DFT results

According to r2SCAN+rVV10, a surface Co atom (bonded to 7 Si, and to Cl of the adsorbate; 0.5 Å below the adsorbate-free surface's top heavy atom; one of 2 alike) beside intact adsorbed MoCl5 on CoSi2(111) (bare, Si-Co-Si termination) (0.91 nm⁻² coverage) (remark: at best metastable, as a reacted form is lower) has a distance from Co to its nearest bonded Si neighbour of 2.24 Å, a length of the longest cobalt–silicon bond of 2.39 Å and a Co–Cl bond length to the adsorbate of 2.44 Å.